Crystal  System  Method  Remark  Electronic reaction energy [eV]  Reaction free energy with each gas at 1 bar (200 °C) [eV]  Reaction free energy with each gas at 1 bar (300 °C) [eV]  Reaction free energy with each gas at 1 bar (400 °C) [eV]
reaction of gaseous MoI4 with 8 SiH3Cl(g) to give solid MoSi2, 4 SiCl2(g), 2 SiI2(g) and 12 H2(g)  -  RPBE//rev-vdW-DF2  this method missed its lab check, putting depositions too far uphill  4.80  -0.97  -2.03  -3.11
reaction Sc(MeCp)3(g) + 1/2 Si2H6(g) → ScSi(s) + 3 cyclo[C(CH2)CHCHCHCH](g) + 3 H2(g)  -  r2SCAN+rVV10//rev-vdW-DF2  this method missed its lab check, putting depositions too far uphill  6.05  2.61  2.01  1.41
reaction Pt(MeCp)(CH3)3(g) + 10 H2(g) → Pt(s) + 9 CH4(g)  -  rev-vdW-DF2  this method missed its lab check, putting depositions too far uphill  -9.78  -7.46  -7.27  -7.05
reaction Ru(PhEt)(chd)(g) + 7 N2H4(g) → Ru(s) + 14 HCN(g) + 16 H2(g)  PhEt: ethylbenzene, chd: 1,3-cyclohexadiene  r2SCAN+rVV10//rev-vdW-DF2  this method missed its lab check, putting depositions too far uphill  19.18  -0.18  -3.29  -6.45
reaction Cu(P(CH3)3)Cp(g) + 1/2 N2H4(g) → Cu(s) + CpH(g) + P(CH3)3(g) + 1/2 NHNH(g)  -  optB88-vdW//rev-vdW-DF2  this method missed its lab check, putting depositions too far uphill  0.26  -0.49  -0.62  -0.74
the reaction WH2Cp2(g) → W(s) + 5/3 CHCCHCHCCH(g) + 8/3 H2(g)  -  optB88-vdW//rev-vdW-DF2  this method missed its lab check, putting depositions too far uphill  6.58  3.32  2.75  2.17
reaction Ir(EtCp)(cod)(g) + 13/12 HCHO(g) → Ir(s) + 13/6 cyclo[C(CHCH3)CHCHCHCH](g) + 11/12 CH4(g) + 13/12 H2O(g)  cod: 1,5-cyclooctadiene  r2SCAN+rVV10//rev-vdW-DF2  this method missed its lab check, putting depositions too far uphill  0.14  -1.93  -2.32  -2.72
reaction Mo(CH2CHCH2)Cp(CO)2(g) + 23/3 O3(g) → Mo(s) + 10 CO2(g) + 5 H2O(g)  -  optB88-vdW//rev-vdW-DF2  this method missed its lab check, putting depositions too far uphill  -58.81  -62.48  -63.33  -64.16
reaction Rh(acac)(CO)2(g) + 9/2 chd(g) → Rh(s) + 9/2 C6H6(g) + 4 CO(g) + 2 H2(g) + 3 CH4(g)  acac: acetylacetonate, chd: 1,3-cyclohexadiene  rev-vdW-DF2  this method missed its lab check, putting depositions too far uphill  0.43  -5.50  -6.55  -7.60
reaction NiCp(NO)(g) + 5 HCOOH(g) → Ni(s) + 10 CO(g) + 15/2 H2(g) + NO(g)  -  optB88-vdW//rev-vdW-DF2  this method missed its lab check, putting depositions too far uphill  11.76  1.39  -0.35  -2.11
reaction 3 Zr(CH3)2Cp2(g) + 2 SiCl4(g) → ZrSi2(s) + 2 ZrCl4(g) + 6 C2H4(g) + 12 C2H2(g)  -  r2SCAN+rVV10//rev-vdW-DF2  this method missed its lab check, putting depositions too far uphill  30.79  17.63  15.15  12.67
reaction of gaseous TiBr4 with 3 SiH3N(CH3)2(g) to give solid TiSi, 3 HN(CH3)2(g), 2 SiBr2(g) and 3 H2(g)  -  r2SCAN+rVV10//rev-vdW-DF2  this method missed its lab check, putting depositions too far uphill  4.23  1.81  1.31  0.81
reaction Ni(EtCp)2(g) + 1/2 [Al(N(CH3)2)3]2(g) → NiAl(s) + 2 cyclo[C(CHCH3)CHCHCHCH](g) + 3/2 HN(CH3)2(g) + 3/2 CH3NCH2(g) + H2(g)  -  optB88-vdW//rev-vdW-DF2  this method missed its lab check, putting depositions too far uphill  3.84  -0.07  -0.79  -1.50
reaction Zn(C2H5)2(g) + 1/2 [CoCl2]2(g) → Co(s) + ZnCl2(g) + C2H4(g) + C2H6(g)  -  rev-vdW-DF2  this method missed its lab check, putting depositions too far uphill  -2.19  -2.96  -3.12  -3.26